Simulation summary

Formula, Symmetry, System, Method, Remark, Formation energy [eV/atom], observed
In2SSe2, R3m, -, optB88-vdW, doubtful: it includes the strain energy of another functional's geometry, -0.5, -
TiOI₂, "R3m, #160", -, rev-vdW-DF2, -, -1.6, -
Sc₃PBi₂, "P-3m1, #164", -, MS0, doubtful: it includes the strain energy of another functional's geometry, -1.0, -
sodium lanthanum oxide (NaLaO₂), "I4₁/amd, #141", -, DFT-r2SCAN, -, -3.0, -
Sr₅Te₄Se, "C2/m, #12", -, vdW-DF2, doubtful: it includes the strain energy of another functional's geometry, -2.0, -
Ta₂Co₇, "C2/m, #12", -, DFT-HSE06, doubtful, -0.2, -
MoSn2, Fddd, -, r²SCAN+rVV10, -, 0.0, -
In₄Al₂NSb₅, "Pm, #6", -, DFT-r2SCAN, -, -0.1, -
NbSi, "F-43m, #216", -, MACE-MPA-0 (machine-learned potential), -, 0.8, -
Ca₂LaPt₂PdGa₃, "Amm2, #38", -, DFT (LDA), doubtful: it includes the strain energy of another functional's geometry, -0.9, -
vanadium(IV) carbide (VC), "P6₃/mmc, #194", initial structure: wurtzite, WC, doubtful: it includes the strain energy of another functional's geometry, -0.4, VC (Fm-3m): formation enthalpy -101 kJ/mol (298 K)
BaPd₅, "P6/mmm, #191", -, DFT-PBEsol, -, -0.3, -
Sc₂IrCoGa₄, "Amm2, #38", -, DFT (LDA), doubtful: it includes the strain energy of another functional's geometry, -0.7, -
TaCoIrNi, "Pmmm, #47", -, DFT-HSE06, doubtful: it includes the strain energy of another functional's geometry, -0.4, -
Fe2Mn7, P-62m, -, optPBE-vdW, doubtful: it includes the strain energy of another functional's geometry, 0.0, -
SnPAs2, R3m, -, RPA@r²SCAN, doubtful: it includes the strain energy of another functional's geometry, 0.2, -
Mg2Cd2S3Se, C2, -, WC, doubtful: it includes the strain energy of another functional's geometry, -1.0, -
SrIrAlO6, P-31c, -, DFT-r2SCAN, -, -1.9, -
Hf₃ZrFe₈, "R3m, #160", -, PET-OMat-S (machine-learned potential), -, -0.3, -
Ru₃CuAl₂, "P3m1, #156", -, DFT (LDA), -, -0.1, -
Co5Ga, Cmmm, spins ferromagnetic, MS0, doubtful: it includes the strain energy of another functional's geometry, -0.3, -
VIr₄Pd₃, "I4/mmm, #139", -, PET-OMat-S (machine-learned potential), -, -0.1, -
K₂ZnGeSe₄, "P4/nbm, #125", -, SevenNet-0 (machine-learned potential), -, -0.8, -
SrIn₆Zn₄, "P-6m2, #187", -, MACE-MPA-0 (machine-learned potential), -, -0.1, -